Calculated properties

| Crystal | Symmetry | Case | Theory | Result |
|---|---|---|---|---|
| CdGeN2(11-20) surface | #156 | 6.6 Å film | PBEsol | electron affinity 4.9 eV |
| Cd2Mg3Zn5Te10 | #6 | - | PET-OMat-S (machine-learned potential) | formation energy -0.6 eV/atom |
| VTaC2(110) surface | #123 | 8.6 Å film | PBE | work function 3.8 eV |
| HfGeO4(001) surface | #88 | 10.6 Å film | PBE | mean distance to the nearest neighbour 1.848 Å; distance between the film's outermost nuclei 9.755 Å; shortest distance between two atoms 1.794 Å |